DFT results

Task: estimate the r²SCAN result for intermetallic Ti$_{2}$Rh$_{3}$Ir$_{3}$ [Pm, No. 6].
Answer: calculated energy gap 0.00 eV

Task: estimate the HSE result for francium vanadium chloride (Fr$_{2}$VCl$_{5}$) [P4/mmm, No. 123].
Answer: calculated energy gap 3.05 eV

Q: What does HSE give for intermetallic SrIn$_{6}$Sn$_{2}$ [P$\bar{3}$m1, No. 164]?
A: The calculated energy gap is 0.00 eV.

Q: What does HSE give for ZrCs$_{2}$Br$_{2}$F$_{4}$ [I4/mmm, No. 139]?
A: The calculated energy gap is 5.74 eV.

Task: estimate the HSE result for potassium lithium neptunium bromide (KLiNpBr$_{6}$) [P$\bar{3}$1c, No. 163].
Answer: calculated energy gap 3.18 eV

Q: What does r²SCAN give for mercury rhodium plutonium oxide (HgRhPuO$_{6}$) [P$\bar{3}$1c, No. 163]?
A: The calculated energy gap is 0.51 eV.

Task: estimate the r²SCAN result for intermetallic Mn$_{4}$Co$_{3}$Ni [I4/mmm, No. 139].
Answer: calculated energy gap 0.00 eV

Q: What does HSE give for lithium lanthanum scandium sulfide (LiLa$_{2}$ScS$_{5}$) [Cmc2$_{1}$, No. 36]?
A: The calculated energy gap is 1.61 eV.